formula, case, theory, remark, result
amorphous HfO2 with 6.7 OH/nm², "reaction O-[C4H12NSi]* + HfCp2Cl2 → O-Hf(C5H5)2Cl* + [C4H12NSi]Cl (HfCp2Cl2 = dichlorobis(cyclopentadienyl)hafnium) at a full inhibitor layer of bis(dimethylamino)dimethylsilane (bound by SiMe2(NMe2)2 + H* → SiC4H12N* + C2H7N; 1.7 per nm²), less one molecule per cell,, 1.19 nm² surface unit cell", HSE06-D3(BJ)//r²SCAN+rVV10, not checked against measurements; an unconfirmed saddle; one patch of a glass that a learned potential made, ETS relative to the separated reactants 1.20 eV; activation barrier from the adsorbed state 2.81 eV
wurtzite Al0.67Sc0.33N with Y on 16.7% of the cation sites, "(0001) film at -3% biaxial strain, one quasi-random Al24Sc16Y8N48 cell", r²SCAN+rVV10, this method missed its lab check, ε∞ (E ⊥ c) 5.39; high-frequency relative permittivity ε∞ along c 5.53